{"compound": "α-cristobalite SiO2(101) with a single-silanol density of 4.9 nm⁻²", "system": "reaction O-SiMe(OMe)2* + H2O → O-SiMe(OH)(OMe)* + MeOH (co-reactant's ligand exchange; following O-H* + SiMe(OMe)3 → O-SiMe(OMe)2* + MeOH; the grafted Si is bonded to one O of the surface), 1.63 nm² cell", "method": "r2SCAN+rVV10", "remark": "not checked against measurements", "ΔE_ads of the pre-reaction complex (negative when bound) [eV]": -0.76, "reaction energy from separated reactants to separated products [eV]": 0.08, "energy of the separated products relative to the separated reactants for the best site identified [eV]": -0.05, "energy of the adsorbed products relative to the separated reactants, prior to desorption [eV]": -0.76, "volatile by-product desorption energy [eV]": 0.85}
{"compound": "Al2O3(0001) (α phase, clean surface)", "system": "etch step COF2(g) → COF (on 1 Al and 1 O) + F (on 1 Al), with the surface's Al-Al, Al-O and Al-O parted (COF2 breaking its C-F bond), 1.37 nm² cell", "method": "rev-vdW-DF2//r2SCAN+rVV10", "remark": "not checked against measurements", "ΔE_ads prior to reaction (< 0 when bound) [eV]": -0.78, "energy of reaction (infinitely separated reactants to product) [eV]": -2.71}
{"compound": "α-AlF3(01-12) at its sixfold-coordinated site", "system": "ligand transfer F* + TiCl4 → Cl* + TiFCl3, which hands Cl to a top Al atom (originally bonded to 6 F; already with 2 Cl in place of as many F), 1.92 nm² cell", "method": "RPBE//r2SCAN+rVV10", "remark": "not checked against measurements", "ΔE_ads before reaction (negative if bound) [eV]": 0.12}
{"compound": "fluorinated β-Ga2O3(010), with 11.6 F per nm²", "system": "ligand transfer F* + SiF3Cl → Cl* + SiF4, which hands Cl to a top Ga atom (originally bonded to 3 F and 2 O), 1.37 nm² cell", "method": "ωB97M-V//r2SCAN+rVV10", "remark": "not checked against measurements; the surface is metastable, as it has a lower form", "ΔE_ads before reaction (negative if bound) [eV]": -0.87, "ΔE_rxn (separated reactants → adsorbed products, before desorption) [eV]": -0.63}